First-principles data

r2SCAN+rVV10 predicts that the reaction Sn-O + NH3 → Sn-NH2 + H-O of one molecule with one Sn-O bond in amorphous SnO2 (at one 2.01 Å bond picked for a low transition state, with the attacked Sn bonded to 6 O, and the leaving O to 3 Sn at angles of 132° and 138° to the bond, with the molecule beside it, before it reacts) (remark: a learned potential made the glass; other bonds change too) has a distance of the departing oxygen atom from the attacked tin atom of 1.98 Å, a Sn···N separation of the attacked centre and the guest molecule's N of 3.49 Å, a d(N_molecule–H_transferred) of 1.02 Å and a distance between the leaving-group oxygen and the transferring hydrogen of 2.73 Å.